Computed values

rVV10 run on In8Te2Se3S3 (Pm), neutral S vacancy (site 2 of 3), 32-atom cell, from the pure elements finished: defect formation energy = 2.5 eV
r²SCAN+rVV10 run on monoclinic YFe₄Ni₈ (C2/m), neutral iron-on-nickel antisite defect (Fe_Ni) (14-fold site), supercell size: 26 atoms, reference: pure elements (remark: doubtful: it includes the strain energy of another functional's geometry) finished: defect formation energy = -0.1 eV
HSE06 run on tetragonal Nb₅W₂ (I4/mmm), neutral niobium vacancy defect (Vac_Nb) (site 1 of 3), 35-atom simulation cell, W-rich chemical potentials (remark: doubtful: it includes the strain energy of another functional's geometry) finished: defect formation energy = 3.1 eV
rVV10 run on tetragonal Ag₂CuSn (P4/mmm), neutral copper vacancy defect (Vac_Cu), supercell size: 32 atoms, reference: pure elements (remark: doubtful: it includes the strain energy of another functional's geometry) finished: defect formation energy = -0.1 eV
PBEsol run on Ti2Ir (I4/mmm), neutral Ir-on-Ti antisite, 27-atom cell, Ir-rich finished: defect formation energy = -0.5 eV
MACE-MPA-0+D3(BJ) (machine-learned potential) run on monoclinic YSc₄AlN₆ (P2/m), neutral aluminum-on-scandium antisite defect (Al_Sc) (site 2 of 2), supercell size: 24 atoms, reference: pure elements finished: defect formation energy = 2.1 eV
mBEEF run on orthorhombic Sn₅Si₇ (Pmm2), neutral silicon vacancy defect (Vac_Si) (site 3 of 7), 24-atom simulation cell, Sn-rich chemical potentials (remark: doubtful: it includes the strain energy of another functional's geometry) finished: defect formation energy = 2.9 eV
OFR2 run on trigonal ordered HfSe₁.₄Te₀.₆ (P3m1), neutral tellurium vacancy defect (Vac_Te) (site 3 of 3), supercell size: 45 atoms, reference: pure elements (remark: doubtful: it includes the strain energy of another functional's geometry) finished: defect formation energy = 2.8 eV
vdW-DF-C09 run on Mo6PtAl (P-4m2), neutral O interstitial, 32-atom cell, from the pure elements (remark: doubtful: it includes the strain energy of another functional's geometry) finished: defect formation energy = -0.3 eV
optB88-vdW run on hexagonal TiMoAlC (P6₃mc), neutral carbon-on-aluminum antisite defect (C_Al), supercell size: 32 atoms, reference: pure elements (remark: doubtful: it includes the strain energy of another functional's geometry) finished: defect formation energy = 3.8 eV
HSE06 run on Ni2Se3S, neutral Ni-on-Se antisite (site 3 of 3) in a sheet, 36-atom cell, from the pure elements (remark: doubtful: it includes the strain energy of another functional's geometry) finished: defect formation energy = 1.7 eV
r2SCAN run on triclinic Ta₆WC₇ (P1̄), neutral hydrogen interstitial defect (Hᵢ), supercell size: 42 atoms, reference: pure elements finished: defect formation energy = 2.0 eV